First-principles data

| crystal | functional | remark | result |
|---|---|---|---|
| a single Ru adatom on Cu(111) with Pd in a quarter of its top layer | RPBE | not checked against measurements; the added element's arrangement is assumed | activation energy for adatom hopping along the easiest direction 0.165 eV |
| isolated Ru adatom on Ru(0001) with 0.25 ML of Si substituted into the surface layer | RPBE | not checked against measurements; the added element's arrangement is assumed | activation energy for adatom hopping along the easiest direction 0.962 eV; surface exchange barrier 1.008 eV |
| one Cu atom adsorbed on two Nb monolayers grown pseudomorphically on W(110) | RPBE | not checked against measurements; the added element's arrangement is assumed | activation energy for adatom hopping along the easiest direction 0.229 eV |
| single Mo self-adatom on Mo(110) under 1.5% biaxial compression | r2SCAN+rVV10 | not checked against measurements | activation energy for adatom hopping along the easiest direction 0.585 eV |